First-principles data

Within r2SCAN+rVV10, a free-standing (001) film of 6 cation layers cut from polar orthorhombic (Pca21) Hf0.5Zr0.5O2 (polar axis c, Hf and Zr in alternate planes, 1×2 cell, with 2 × (OH⁻ added on the positive face and H⁺ added on the negative face), doped with 1 N for O and 1 F for O per 53 Å² cell, dopants in the outermost cation layer at the polarization's negative face) (remark: not checked against measurements) is found to have a d_min(F–N) of 4.58 angstrom and an avg. bond-vector change (far from dopants) of 0.00 angstrom.